Simulation summary

Q: What does DD-PBE0 + transition-state theory with r2SCAN prefactors give for interstitial molecular N2 in amorphous In-Ga-Zn-O with In:Ga:Zn of 10:1:1 (mean over near-void sites) (remark: a learned potential made the glass; not checked against measurements; a lower hop is often missed; one hop doesn't show how mobile it is)?
A: The log10 of the lowest-barrier hop's rate per second (charge 0, N2 moves to another place, at 100 °C) is -5.3, the log10 of the lowest-barrier hop's rate per second (charge 0, N2 moves to another place, at 250 °C) is -0.1 and the log10 of the lowest-barrier hop's rate per second (charge 0, N2 moves to another place, at 400 °C) is 2.7.

Task: estimate the HSE06 + transition-state theory with r2SCAN prefactors result for a-In-Ga-Zn-O (In:Ga:Zn = 1:2:1) containing an O_i defect (average over sites) (remark: a learned potential made the glass; not checked against measurements; it may sooner change its charge at some sites; a lower hop is often missed).
Answer: log10 of the lowest-barrier hop's rate per second (charge -2, the spare oxide ion moves on, at 100 °C) 1.2, log10 of the lowest-barrier hop's rate per second (charge -2, the spare oxide ion moves on, at 250 °C) 4.6 and log10 of the lowest-barrier hop's rate per second (charge -2, the spare oxide ion moves on, at 400 °C) 6.6

Q: What does HSE06 (relaxed in HSE06) + transition-state theory with r2SCAN prefactors give for V_O defect in amorphous In-Mg oxide, In/Mg = 5/1 (average over sites) (remark: a learned potential made the glass; not checked against measurements)?
A: The log10 of the lowest-barrier hop's rate per second (charge +2, the vacancy moves, at 100 °C) is 4.7, the log10 of the lowest-barrier hop's rate per second (charge +2, the vacancy moves, at 250 °C) is 7.1 and the log10 of the lowest-barrier hop's rate per second (charge +2, the vacancy moves, at 400 °C) is 8.4.

Task: estimate the DD-PBE0 + transition-state theory with r2SCAN prefactors result for a-In-Sn-Zn-O (In:Sn:Zn = 4:1:1) containing an H_i defect (average over sites) (remark: a learned potential made the glass; not checked against measurements; in r2SCAN it would probably ionise first at some sites; a larger cell would probably lower r2SCAN's barrier at some sites).
Answer: log10 of the lowest-barrier hop's rate per second (charge -1, H moves among the metals, at 100 °C) 3.4, log10 of the lowest-barrier hop's rate per second (charge -1, H moves among the metals, at 250 °C) 6.2 and log10 of the lowest-barrier hop's rate per second (charge -1, H moves among the metals, at 400 °C) 7.8

Task: estimate the HISS + transition-state theory with r2SCAN prefactors result for a-In-Ga-Zn-O (In:Ga:Zn = 3:2:1) containing an H_i defect (average over sites) (remark: a learned potential made the glass; not checked against measurements; only 14 of 32 sites gave a value; in r2SCAN it would probably ionise first at some sites; a larger cell would probably lower r2SCAN's barrier at some sites).
Answer: log10 of the lowest-barrier hop's rate per second (charge -1, from H on metal to a hydroxyl, at 100 °C) -1.2

Task: estimate the HSE06 (relaxed in HSE06) + transition-state theory with r2SCAN prefactors result for V_O defect in amorphous Ga-Zn oxide, Ga/Zn = 1/2 (average over sites) (remark: a learned potential made the glass; not checked against measurements).
Answer: log10 of the lowest-barrier hop's rate per second (charge +2, the vacancy moves, at 100 °C) 2.5 and log10 of the lowest-barrier hop's rate per second (charge +2, the vacancy moves, at 250 °C) 5.5

Q: What does r2SCAN + transition-state theory give for a-In-Ga-Zn-O (In:Ga:Zn = 2:1:2) containing an Cl_i defect (average over sites) (remark: a learned potential made the glass; not checked against measurements; a lower hop is often missed; one hop doesn't show how mobile it is)?
A: The log10 of the lowest-barrier hop's rate per second (charge -1, Cl moves to another place, at 100 °C) is -4.8, the log10 of the lowest-barrier hop's rate per second (charge -1, Cl moves to another place, at 250 °C) is 0.3 and the log10 of the lowest-barrier hop's rate per second (charge -1, Cl moves to another place, at 400 °C) is 3.1.